{"compound": "tetragonal Tl2NiFeF6", "space_group": "I4/mmm", "method": "r2SCAN+U", "theoretical VBM–CBM gap [eV]": 2.4}
{"compound": "Ba4AuSe3", "space_group": "Pmmm", "method": "r2SCAN+rVV10", "theoretical VBM–CBM gap [eV]": 0.0}
{"compound": "Sr2BiCrO6", "space_group": "C2/m", "method": "r2SCAN+U", "theoretical VBM–CBM gap [eV]": 0.8}
{"compound": "Pt2HfSi", "space_group": "Cmcm", "method": "HSE06", "theoretical VBM–CBM gap [eV]": 0.0}
{"compound": "Tl3MgCd2F9", "space_group": "P-3m1", "method": "HSE06", "theoretical VBM–CBM gap [eV]": 5.2}
{"compound": "K2Cd(TeO3)2", "space_group": "R-3m", "method": "HSE06", "theoretical VBM–CBM gap [eV]": 4.8}
{"compound": "monoclinic Ba3Pu2MoO9", "space_group": "P2/m", "method": "r²SCAN", "theoretical VBM–CBM gap [eV]": 0.0}
{"compound": "hexagonal SrZrAs2", "space_group": "P63/mmc", "method": "r2SCAN+rVV10", "theoretical VBM–CBM gap [eV]": 0.0}
{"compound": "parafransoletite (Ca3Be2(HPO4)2(PO4)2·4H2O)", "method": "HSE06", "theoretical VBM–CBM gap [eV]": 7.3}
{"compound": "monoclinic BaEu2Si3O10", "space_group": "P21/m", "method": "HSE06", "theoretical VBM–CBM gap [eV]": 3.4}
{"compound": "Tl2NpPuS4", "space_group": "P2/m", "method": "HSE06", "theoretical VBM–CBM gap [eV]": 1.8}
{"compound": "trigonal PrNdGeI2", "space_group": "P3m1", "method": "HSE06", "remark": "4f levels left out", "theoretical VBM–CBM gap [eV]": 0.4}
{"compound": "C6H8N2OS", "space_group": "P21/c", "method": "HSE06", "theoretical VBM–CBM gap [eV]": 4.4}
{"compound": "CaGdCuS3", "space_group": "Cmcm", "method": "HSE06", "theoretical VBM–CBM gap [eV]": 2.1}
{"compound": "rhombohedral KZn4AsP2", "space_group": "R-3m", "method": "HSE06", "theoretical VBM–CBM gap [eV]": 1.2}
{"compound": "orthorhombic Sr6MgPd", "space_group": "Amm2", "method": "r²SCAN", "theoretical VBM–CBM gap [eV]": 0.0}